{"compound": "elementary step RuCl2(CO)2* → RuCl2(CO)* + CO* on Ru(0001) at an O precoverage of 9.8 nm⁻²", "system": "1.02 nm² cell", "method": "rev-vdW-DF2", "remark": "this method missed its lab check on clean surfaces' barriers; the barrier may be too high, as the path starts above the reactants' lowest state", "Ea from the adsorbed reactant [eV]": 0.98, "ΔEa,app (covered − clean), with gas-phase reference states [eV]": 2.95}